Calculated properties

- clean (110) surface of GaP, reaction Ga(C2H5)3(g) → Ga(C2H5)2* + C2H5* (dissociative adsorption; Ga(C2H5)2 goes to the P atom and C2H5 to the Ga atom) at two bonded surface atoms (bare Ga and bare P), 1.25 nm² cell: r²SCAN+rVV10 (remark: charges from the smooth valence density) adsorbed-product Bader charge summed over the atoms from the gas 0.05 e
- amorphous SiO₂ with a surface F coverage of 4.1 nm⁻², etch step (*O)3SiF + ClF3(g) → (*O)2SiF2 + *OClF2 (ClF3 breaking the Si-O back bond), at the Si that starts bonded to F at 1.56, O at 1.61, O at 1.62 and O at 1.64 Å, whose 1.64 Å bond breaks, 1.45 nm² cell: r²SCAN+rVV10 (remark: one patch of a glass that a learned potential made; one site of one small amorphous model; the surface is metastable, as it has a lower form; charges from the smooth valence density) sum of the Bader charges of the atoms from the gas phase at the TS -0.29 e, net charge of the gas-derived atoms from Bader analysis of the adsorbed product state -0.50 e